With r2SCAN, we obtain for AlNiPt2 (space group #225) a sizes of spin moments (with spin-orbit coupling, Ni) of 0.50 μB and a net spin moment (with spin-orbit coupling) of 0.41 μB per formula unit.

With r2SCAN+rVV10, we obtain for Cr2GeMnTe6 (space group #146) a sizes of spin moments (with spin-orbit coupling, Mn) of 3.95 μB, a sizes of spin moments (with spin-orbit coupling, Cr) of 3.24 μB, a sizes of spin moments (with spin-orbit coupling, Te) of 0.18 μB and a net spin moment (with spin-orbit coupling) of 9.51 μB per formula unit.